Simulation summary

When a top Hf atom (originally bonded to 6 F) carrying 2 Me2amd (the surface has 2 F fewer; Me2amd = N,N'-dimethylacetamidinate) on HfF4 (amorphous) (1.39 nm² cell) is calculated with r2SCAN+rVV10 (remark: a state may be metastable; one site of one small amorphous model), the atoms-in-molecules (AIM) Bader charge of Hf is 2.71 e, the net Bader charge of all ligands is -0.96 e, the outward displacement of the Hf atom is 0.36 Å, the shortest Hf–surface bond length is 2.10 Å and the residual coordination number of the Hf atom to the surface is 4.